Computed values

When a surface Ru atom (bonded to O and 9 Ru, and to S of the adsorbate; 1.1 Å below the adsorbate-free surface's top heavy atom; one of 2 alike) beside intact adsorbed SF4 on (2×2)-O_hcp/Ru(0001) at θ_O = 0.25 (coverage 0.99 × 10¹⁴ cm⁻²) is calculated with r2SCAN on r2SCAN+rVV10 geometries (remark: at best metastable, as a reacted form is lower; a bond of the surface opens), the ground-state q_Bader(Ru) is 0.27 e and the Ru Bader charge (core-hole state, incl. hole charge) is -0.06 e.
When the band of the symmetric Mo-Cl stretch of Cl bonded to Mo (one mode per cell) at the reacting site before the step O-MoCl4* + N2H4 → O-MoCl3(NHNH2)* + HCl (earlier: MoCl5 binds at O-H and loses Cl as HCl) on α-cristobalite SiO2(101) with 4.9 single silanols per nm² (1.6 nm² cell) is calculated with PBEsol, the avg. bond length (stretching bonds) is 2.244 angstrom.
We ran rev-vdW-DF2 on AlH(CH3)2 adsorbed on (110)-oriented, Al/Ni-terminated NiAl after prior adsorption of 3.2 PF3 per nm² (0.94 nm² of surface per periodic cell) and found that its shortest Al-Ni distance (adsorbate Al, surface Ni) is 2.52 angstrom, its shortest Al_ads–Al_surf distance is 2.95 angstrom, its shortest H-Ni distance (adsorbate H, surface Ni) is 1.55 angstrom, its Al-C bond length of the adsorbed species is 1.98 angstrom and its Al-H bond length of the adsorbed species is 1.88 angstrom.
When a V_O-Ti_Hf pair in ferroelectric orthorhombic HfO2 (charge +1, spin 1/2, on the O site with 4 Hf at a mean 2.18 Å, about C1 symmetry, nucleus: O with 3 Hf at 2.03 to 2.13 Å, 2.99 Å from the atom with the most spin) is calculated with HSE06 (remark: the electron may be partly the host's own), the smallest-magnitude principal value of the ¹⁷O hyperfine tensor is -2.26 MHz, the principal component of A(¹⁷O) with the second-largest magnitude is -2.30 MHz, the ¹⁷O principal hyperfine coupling constant (largest in magnitude) is -4.75 MHz and the core correction A_1c to the ¹⁷O Fermi-contact hyperfine coupling is 0.34 MHz.